Computed values

| Formula | Symmetry | Theory | Spectral extent of optical hyperbolicity [eV] | Average interband contribution to Im(ε) in the 800–2500 nm range |
|---|---|---|---|---|
| GdNi3 | R-3m | r2SCAN meta-GGA | 0.00 | 50 |
| Ba$_2$MgPt$_4$In$_3$ | P$\bar{4}$m2 | r2SCAN meta-GGA | 0.00 | 34 |
| Y$_2$Au$_4$Zn$_5$ | Fmmm | r2SCAN meta-GGA | 0.00 | 56 |
| SrSc$_2$Ni$_3$ | P4/mmm | r2SCAN meta-GGA | 0.00 | 26 |
| GeNb4Se8 | P63/mmc | r2SCAN meta-GGA | 0.20 | 4.1 |
| Ba$_5$Au$_2$Zn$_5$ | C2/m | r2SCAN meta-GGA | 0.00 | 35 |
| Mg$_4$Au$_2$Ga$_3$ | P$\bar{1}$ | r2SCAN meta-GGA | 0.00 | 59 |
| Sc$_2$Zn$_3$In$_3$ | P$\bar{6}$m2 | r2SCAN meta-GGA | 0.00 | 38 |
| La$_2$Au$_4$Ga$_3$Si | P$\bar{4}$m2 | r2SCAN meta-GGA | 0.00 | 31 |
| Sr$_3$Ag$_4$Zn$_4$ | Immm | r2SCAN meta-GGA | 0.00 | 40 |
| Cu$_4$AgAl$_3$ | Pmma | r2SCAN meta-GGA | 0.00 | 41 |
| Sn4AsTe2S | P2/m | r²SCAN+rVV10 | 0.00 | 24 |
| Pt$_3$InGa$_2$ | P2$_1$/m | r2SCAN meta-GGA | 0.00 | 28 |
| tetragonal intermetallic PrAu2Al2 | No. 129 | r2SCAN meta-GGA | 0.00 | 29 |
| La$_3$Mg$_3$In$_8$ | Immm | r2SCAN meta-GGA | 0.00 | 43 |
| Y$_3$Ru$_3$Zn$_8$ | Immm | r2SCAN meta-GGA | 0.00 | 57 |